DFT results

- Ni₂CrSe₄ (nickel chromium selenide) in Imma: DFT (r2SCAN) volume 18.7 Å³ per atom
- ordered GeTe₀.₅S₀.₅ in P2₁/m: DFT (r2SCAN) magnetic moment 0.00 μB per atom
- Cl₂SiY₂ in R-3m: r2SCAN+D4 bulk modulus 26 GPa
- ordered MgSe₀.₅S₀.₅ in P-4m2: HSE06, of the electrons alone, at long wavelengths birefringence 0.001, refractive index 2.002